Crystal	Functional	Remark	Result
PtY on amorphous ZrO2	r²SCAN	a learned potential made the glass	work function of the separated electrode 3.077 eV; unrelaxed W$_{ad}$ 3.072 J m⁻²
Mg/Al$_{2}$O$_{3}$	r²SCAN	a learned potential made the glass	work function of the separated electrode 3.620 eV
largely disordered AgRe/ZrO$_{2}$, with 7 O/nm² at the interface	r²SCAN	a learned potential made the glass	work function of the separated electrode 5.365 eV
crystalline W/HfSiO$_{4}$, with 2 O/nm² at the interface	r²SCAN	a learned potential made the glass	work function of the separated electrode 4.843 eV; unrelaxed W$_{ad}$ 1.670 J m⁻²
largely disordered NiTa/HfO$_{2}$, with 7 O/nm² at the interface	r²SCAN	a learned potential made the glass	work function of the separated electrode 4.873 eV
crystalline HfMoC$_{2}$/ZrO$_{2}$	r²SCAN	a learned potential made the glass	work function of the separated electrode 3.425 eV; unrelaxed W$_{ad}$ 2.159 J m⁻²
crystalline AlCr/Al$_{2}$O$_{3}$, with 7 O/nm² at the interface	r²SCAN	a learned potential made the glass	work function of the separated electrode 4.338 eV; unrelaxed W$_{ad}$ 2.631 J m⁻²
Pt3Ni on amorphous ZrO2	r²SCAN	a learned potential made the glass	work function of the separated electrode 5.237 eV; unrelaxed W$_{ad}$ 1.744 J m⁻²
crystalline HfNb/HfO$_{2}$, with 7 O/nm² at the interface	r²SCAN	a learned potential made the glass	work function of the separated electrode 4.158 eV; unrelaxed W$_{ad}$ 3.130 J m⁻²
crystalline HfZr/Al$_{2}$O$_{3}$	r²SCAN	a learned potential made the glass	work function of the separated electrode 4.120 eV; unrelaxed W$_{ad}$ 4.242 J m⁻²
crystalline Ta$_{3}$NbN$_{4}$/ZrO$_{2}$, with 7 O/nm² at the interface	r²SCAN	a learned potential made the glass	work function of the separated electrode 6.702 eV
SbSr/Al$_{2}$O$_{3}$	r²SCAN	a learned potential made the glass	work function of the separated electrode 2.419 eV; unrelaxed W$_{ad}$ 1.564 J m⁻²
crystalline Hf$_{3}$Ti/Al$_{2}$O$_{3}$, with 2 O/nm² at the interface	r²SCAN	a learned potential made the glass	work function of the separated electrode 3.962 eV; unrelaxed W$_{ad}$ 3.478 J m⁻²
V$_{3}$Ru/Al$_{2}$O$_{3}$	r²SCAN	a learned potential made the glass	work function of the separated electrode 3.885 eV; unrelaxed W$_{ad}$ 2.898 J m⁻²
largely disordered PbZn/Al$_{2}$O$_{3}$, with 4.5 O/nm² at the interface	r²SCAN	a learned potential made the glass	work function of the separated electrode 4.659 eV
largely disordered PtTi on amorphous HfSiO4 with 4.5 O/nm² between them	r²SCAN	a learned potential made the glass	work function of the separated electrode 4.288 eV